{"formula": "rhombohedral SrCr2SnO6", "sg": "R3", "xc": "r²SCAN+U", "mean Bader charge (Sr) [e]": 1.61, "mean Bader charge (Cr) [e]": 1.87, "mean Bader charge (Sn) [e]": 2.47, "mean Bader charge (O) [e]": -1.30}
{"formula": "hexagonal Mg3Ru2ZnSn3", "sg": "P-62m", "xc": "DFT (r2SCAN)", "bulk modulus [GPa]": 102}